{"formula": "MoW", "sg": "No. 67", "xc": "SevenNet-0 (machine-learned potential)", "remark": "without LO-TO splitting", "highest phonon wavenumber at q = 0 (without LO–TO splitting) [cm⁻¹]": 162}
{"formula": "Mg₂SSe", "sg": "No. 160", "xc": "DFT (PBEsol)", "remark": "without LO-TO splitting", "highest phonon wavenumber at q = 0 (without LO–TO splitting) [cm⁻¹]": 337}
{"formula": "Mg₄Se₃Te", "sg": "No. 156", "xc": "SevenNet-0 (machine-learned potential)", "remark": "without LO-TO splitting", "highest phonon wavenumber at q = 0 (without LO–TO splitting) [cm⁻¹]": 288}
{"formula": "scandium phosphate", "sg": "No. 82", "case": "+1.6% biaxial strain in the (001) plane", "xc": "DFT (PBE)", "remark": "without LO-TO splitting", "highest phonon wavenumber at q = 0 (without LO–TO splitting) [cm⁻¹]": 1052}